DFT results

| crystal | space group | system | experiment | functional | remark | result |
|---|---|---|---|---|---|---|
| VMnAg5 | Cm | +3.38% shear strain between [010] and [001] | - | DFT-PBE | not the ground state | electronic DOS in a window of about ±0.2 eV centered on the Fermi energy 0.755 states/eV per atom; DOS spin polarization near EF 48.22 %; maximum spin magnetic moment on a single atom 4.116 μB |
| LaMnGa2 | P4/mmm | -1.2% biaxial strain in the (001) plane | - | DFT-PBEsol | - | electronic DOS in a window of about ±0.2 eV centered on the Fermi energy 0.894 states/eV per atom; DOS spin polarization near EF -40.83 %; maximum spin magnetic moment on a single atom 3.053 μB; energy relative to the unstrained structure 1.933 meV atom⁻¹; mean in-plane stress σ∥ (positive = tensile) -1.025 GPa |
| Cs3Bi2 | C2/c | - | - | DFT (r2SCAN) | - | electronic DOS in a window of about ±0.2 eV centered on the Fermi energy 1.179 states/eV per atom |
| KNbF3 | Pm-3m | at 12 GPa | - | DFT-PBE | - | electronic DOS in a window of about ±0.2 eV centered on the Fermi energy 1.012 states/eV per atom |
| Ta2GeSi3 | Amm2 | - | - | DFT-PBEsol | - | electronic DOS in a window of about ±0.2 eV centered on the Fermi energy 0.279 states/eV per atom |
| GaAl4As4Bi | R3m | - | - | revPBE+D3(BJ) | - | electronic DOS in a window of about ±0.2 eV centered on the Fermi energy 0.055 states/eV per atom |
| SiPb | I-4m2 | - | - | PBE+SOC | - | electronic DOS in a window of about ±0.2 eV centered on the Fermi energy 0.459 states/eV per atom; mean carrier speed at the Fermi energy 11.72 10⁵ m/s |
| TiN | - | - | shear modulus = 210 GPa (polycrystal, 298 K), Young's modulus = 450 GPa (298 K), C11 = 625 GPa (cubic), C12 = 165 GPa (cubic) | DFT-PBE | - | electronic DOS in a window of about ±0.2 eV centered on the Fermi energy 0.423 states/eV per atom; mean carrier speed at the Fermi energy 7.047 10⁵ m/s; Hill-averaged shear modulus GH 185.7 GPa; Young's modulus E in the Hill approximation 455.9 GPa; elastic constant C11 579.0 GPa; elastic constant C12 128.6 GPa |
| Na2Ga2Se3Te | P3m1 | - | - | PBE+D3 | - | electronic DOS in a window of about ±0.2 eV centered on the Fermi energy 0.204 states/eV per atom |
| Li2ScTa | Pmm2 | -0.75% uniaxial strain along [100] | - | DFT (LDA) | doubtful: the average over energy may be far from the value at the Fermi level itself, and can even change the other way | electronic DOS in a window of about ±0.2 eV centered on the Fermi energy 0.746 states/eV per atom |
| IrCu2Al | R3m | - | - | DFT-PBEsol | - | electronic DOS in a window of about ±0.2 eV centered on the Fermi energy 0.450 states/eV per atom |
| CsKMoF6 | F-43m | - | - | PW91 | - | electronic DOS in a window of about ±0.2 eV centered on the Fermi energy 0.819 states/eV per atom; DOS spin polarization near EF 100 %; maximum spin magnetic moment on a single atom 1.635 μB |
| SrN2 | I4/mmm | - | - | AM05 | - | electronic DOS in a window of about ±0.2 eV centered on the Fermi energy 0.521 states/eV per atom; mean carrier speed at the Fermi energy 5.043 10⁵ m/s |
| ZrHfN2 | Pmmn | -2.25% uniaxial strain along [010] | - | DFT (LDA) | - | electronic DOS in a window of about ±0.2 eV centered on the Fermi energy 0.247 states/eV per atom |
| WO2 | P42/mnm | on the lattice of GeO2 | - | DFT-PBEsol | - | electronic DOS in a window of about ±0.2 eV centered on the Fermi energy 0.517 states/eV per atom |
| TiNiCu | I4mm | +1% uniaxial strain along [110] | - | DFT-PBE | - | electronic DOS in a window of about ±0.2 eV centered on the Fermi energy 0.459 states/eV per atom; mean carrier speed at the Fermi energy 3.616 10⁵ m/s |
| B1 InN | - | +2.4% biaxial strain in the (001) plane, other dimensions held | - | LDA+SOC | doubtful | electronic DOS in a window of about ±0.2 eV centered on the Fermi energy 0.034 states/eV per atom |
| Cu6AlGe | Pmm2 | -1% biaxial strain in the (100) plane | - | DFT-PBEsol | - | electronic DOS in a window of about ±0.2 eV centered on the Fermi energy 0.275 states/eV per atom; energy relative to the unstrained structure 2.059 meV atom⁻¹; mean in-plane stress σ∥ (positive = tensile) -2.895 GPa |
| ZrW3Si4 | Pmm2 | +1% uniaxial strain along [010], other dimensions held | - | DFT-PBEsol | - | electronic DOS in a window of about ±0.2 eV centered on the Fermi energy 0.447 states/eV per atom; energy relative to the unstrained structure 1.548 meV atom⁻¹; applied uniaxial stress (σ > 0 for tension) 3.273 GPa |
| Li3Ti2Zn3 | P4mm | on the lattice of Li3Mn2Zn3 | - | DFT-PBE | - | electronic DOS in a window of about ±0.2 eV centered on the Fermi energy 0.960 states/eV per atom; DOS spin polarization near EF -16.82 %; maximum spin magnetic moment on a single atom 0.468 μB |
| Ruddlesden-Popper Sr2MoO4 | - | on the lattice of Sr2SnO4 | - | SCAN | - | electronic DOS in a window of about ±0.2 eV centered on the Fermi energy 0.273 states/eV per atom; DOS spin polarization near EF 82.60 %; maximum spin magnetic moment on a single atom 1.497 μB |
| ordered CoSi0.5Ge0.5 | Pmc2_1 | +0.8% uniaxial strain along [100] | - | LAK | - | electronic DOS in a window of about ±0.2 eV centered on the Fermi energy 0.616 states/eV per atom |
| HfN | P6_3mc | - | - | DFT-PBE | - | electronic DOS in a window of about ±0.2 eV centered on the Fermi energy 0.706 states/eV per atom; mean carrier speed at the Fermi energy 3.782 10⁵ m/s |
| EuGe2 | P6/mmm | - | - | DFT (r2SCAN) | doubtful | electronic DOS in a window of about ±0.2 eV centered on the Fermi energy 0.794 states/eV per atom; DOS spin polarization near EF 53.62 % |
| VW3 | Cmmm | +0.5% biaxial strain in the (001) plane | - | DFT (r2SCAN) | - | electronic DOS in a window of about ±0.2 eV centered on the Fermi energy 0.457 states/eV per atom |
| CuGaO2 | Cmc2_1 | -0.8% uniaxial strain along [001] | - | rev-vdW-DF2 | doubtful | electronic DOS in a window of about ±0.2 eV centered on the Fermi energy 0.125 states/eV per atom |
| Fe2CoNi | P4/mmm | +1% biaxial strain in the (001) plane, other dimensions held | - | DFT-PBE | - | electronic DOS in a window of about ±0.2 eV centered on the Fermi energy 1.207 states/eV per atom; DOS spin polarization near EF -72.79 %; maximum spin magnetic moment on a single atom 2.850 μB; energy relative to the unstrained structure 2.152 meV atom⁻¹; mean in-plane stress σ∥ (positive = tensile) 3.705 GPa |
| Fe6PtCo | P4/mmm | +3% biaxial strain in the (110) plane | - | MS2 | - | electronic DOS in a window of about ±0.2 eV centered on the Fermi energy 0.491 states/eV per atom; DOS spin polarization near EF -38.77 %; maximum spin magnetic moment on a single atom 2.861 μB |
| WSiC2 | P6_3mc | - | - | DFT (LDA) | - | electronic DOS in a window of about ±0.2 eV centered on the Fermi energy 0.364 states/eV per atom |
| SrZn2Sb2 | P-3m1 | - | - | DFT (r2SCAN) | doubtful | electronic DOS in a window of about ±0.2 eV centered on the Fermi energy 0.020 states/eV per atom |
| FeNiB2 | Pmn21 | -0.75% uniaxial strain along [100] | - | DFT (LDA) | doubtful | electronic DOS in a window of about ±0.2 eV centered on the Fermi energy 0.457 states/eV per atom |
| TiGe | P6_3/mmc | started as wurtzite | - | DFT (LDA) | - | electronic DOS in a window of about ±0.2 eV centered on the Fermi energy 0.260 states/eV per atom; mean carrier speed at the Fermi energy 3.321 10⁵ m/s; E − E(P63/mmc) 0.01 meV atom⁻¹ |